{"formula": "cubic nickel diarsenide", "case": "neutral nickel on the arsenic site, As-rich environment, 24 atoms per supercell", "xc": "GGA-PBE", "defect formation energy [eV]": 2.2}